First-principles data

| Formula | Symmetry | Functional | Colour CIELAB (L*) | Colour CIELAB (a*) | Colour CIELAB (b*) | Colour CIELAB (C*) |
|---|---|---|---|---|---|---|
| Au<sub>3</sub>Cs<sub>4</sub>Tl | Pmm2, orthorhombic | r²SCAN | 57 | -2 | -6 | 6 |
| W2Rh3Pt3 | Pm | r²SCAN | 82 | 0.00 | -3 | 3 |
| Nd3S4 | I-43d | r²SCAN | 48 | 5 | -7 | 8 |
| VSe2 | R-3m | r2SCAN+rVV10 | 70 | 2 | 13 | 13 |